Ir2 Pd1 [#139], +1.6% biaxial strain in (001), no Poisson relaxation; PBEsol; lowest zone-centre optic mode frequency (negative when imaginary) 119.1 1/cm
ZrNF [F-43m], -1% uniaxial strain along [001]; PBEsol; εs 34.1
Co2 Cu1 Ta1 [#123]; WC (remark: doubtful: it includes the strain energy of another functional's geometry); E_form -0.09 eV per atom
cubic AlP, -3% [110] uniaxial strain; GFN1-xTB (tight binding); volume per atom 21.2 Å3/atom
YYbAl2O6 [P-3m1], +1.2% shear strain between [1-100] and [0001]; PBEsol (remark: 4f levels left out); harmonic mean of the directional hole effective masses 1.127 m0; E(ε) − E(0) 0.691 meV/atom; shear component of the stress tensor 1.614 GPa
O6 Pb1 Sc2 Sn1 [#25]; LAK; volume per atom 16.6 Å3/atom
Al1 Ga5 In2 N8 [#156]; GFN1-xTB (tight binding); volume per atom 13.9 Å3/atom
Cu4 Ge4 La1 Li1 [#99]; PBEsol; E_form -0.29 eV per atom
Ge4 Mo1 Ti3 [#146]; MACE-MPA-0 (machine-learned potential); E_form -0.44 eV per atom
Al4 As1 Sb3 [#156]; PBE (remark: doubtful: the gap is so narrow that the bands may be inverted); harmonic mean of the directional hole effective masses 0.184 m0
In2 Se1 Te1 [#160], -4.5% biaxial strain in (0001), no Poisson relaxation; PBE+D3(BJ); lowest zone-centre optic mode frequency (negative when imaginary) 36.09 1/cm
Ga2 N1 Sb1 [#156], P = 5 GPa; LAK; D(E) averaged from about 0.2 eV below to about 0.2 eV above EF 0.225 states/eV per atom; ⟨vF⟩ 9.894 10⁵ m/s